Computed values

According to DFT-PBE, a two-dimensional crystal of MoTa4S10 has a workfunction of 5.86 eV.
At the DFT (r2SCAN) level, a two-dimensional crystal of NbS2 (niobium(IV) sulfide) (strained +3% along both in-plane axes) shows a workfunction of 5.44 eV.
According to BLYP, a two-dimensional crystal of LiF2 (with the lattice vectors of AgF2) has a workfunction of 7.42 eV.
At the DFT-PBE level, a two-dimensional crystal of SnPbSe3 (uniaxial strain εyy = +1.2%, y in-plane and ⊥ shortest lattice vector) (remark: doubtful) shows a workfunction of 5.70 eV.